Calculated properties

r2SCAN+rVV10 gives C11H13BrN2O2S2 (P-1) a ΔHf of -0.1 eV per atom.

r2SCAN predicts that LiRh2Ge (Fm-3m) has a ΔHf of -0.7 eV per atom.

r2SCAN+rVV10 predicts that La4As3S (Cmmm) has a ΔHf of -2.0 eV per atom.

r2SCAN gives Ba4Sr3 (I4/mmm) a ΔHf of 0.0 eV per atom.

r2SCAN predicts that ordered CeCd0.5Zn0.5AsO (P-4m2) has a ΔHf of -2.0 eV per atom.

r2SCAN+rVV10 gives C18H16 (P21/c) a ΔHf of 0.0 eV per atom.

r2SCAN+U gives Li3Ni2CoO6 (C2/m) a ΔHf of -1.6 eV per atom.

r2SCAN gives Mg5Au2 (C2/c) a ΔHf of -0.4 eV per atom.

r2SCAN gives Mg3PuN4 (P2/c) a ΔHf of -1.0 eV per atom.

r2SCAN gives BaMgAg2 (R-3m) a ΔHf of -0.2 eV per atom.

r2SCAN predicts that NbNi2B2 (Cmc21) has a ΔHf of -0.5 eV per atom.

r2SCAN gives K4CdPd3O8 (C2/m) a ΔHf of -1.1 eV per atom.

r2SCAN gives Cu5GeP (P4/mmm) a ΔHf of 0.0 eV per atom.

r2SCAN+rVV10 predicts that Y8CP3Te4 (R-3m) has a ΔHf of -1.6 eV per atom.

r2SCAN gives BaSr2LaPd (P4/mmm) a ΔHf of -0.2 eV per atom.

r2SCAN predicts that Sc2ZrAg (P4/mmm) has a ΔHf of -0.1 eV per atom.

r2SCAN predicts that ordered Zr0.5Ti0.5NiCuAl (P-4m2) has a ΔHf of -0.5 eV per atom.

r2SCAN predicts that CaHAsO4 (P2/c) has a ΔHf of -2.0 eV per atom.

r2SCAN+rVV10 predicts that NaBi2Cl7 (P-1) has a ΔHf of -1.4 eV per atom.

r2SCAN+rVV10 gives C12H11NO2 (P-1) a ΔHf of -0.1 eV per atom.

r2SCAN gives Sc12Cu6Sn (Im-3) a ΔHf of -0.2 eV per atom.

r2SCAN predicts that CrMnZn2 (Pm) has a ΔHf of 0.0 eV per atom.

r2SCAN predicts that K3Ac2CdO6 (C2/m) has a ΔHf of -2.2 eV per atom.

r2SCAN+rVV10 predicts that CuGa2Te3I (Cm) has a ΔHf of -0.4 eV per atom.

r2SCAN gives Hf (P63/mmc) a ΔHf of 0.1 eV per atom.

r2SCAN gives ScMnCu4Al2 (P4/mmm) a ΔHf of -0.3 eV per atom.

r2SCAN predicts that Fe6Zn2CN (C2/m) has a ΔHf of 0.0 eV per atom.

r2SCAN+rVV10 gives ordered K0.5Li0.5InI4 (P-3) a ΔHf of -0.9 eV per atom.

r2SCAN+U predicts that AcNiF6 (C2/m) has a ΔHf of -3.2 eV per atom.

r2SCAN gives Sc8Fe2Pd (C2/m) a ΔHf of -0.1 eV per atom.

r2SCAN predicts that UCr6P4 (Pmmn) has a ΔHf of -0.6 eV per atom.

r2SCAN+U predicts that Ba3ZrV2O9 (C2) has a ΔHf of -3.2 eV per atom.